[PBEsol on HSE06 geometries] diamond cubic silicon, Cr_i–B_Si center, charge +1, spin 2, about Cs symmetry, nucleus: Si with 4 Si at 2.35 to 2.36 Å, 4.81 Å from the atom with the most spin, mean of 3 alike (remark: the isotropic part lacks core polarization): isotropic ²⁹Si hyperfine parameter A_iso = -5.53 MHz, anisotropic HF interaction constant b for ²⁹Si (defined by A∥ = a + 2b) = -0.87 MHz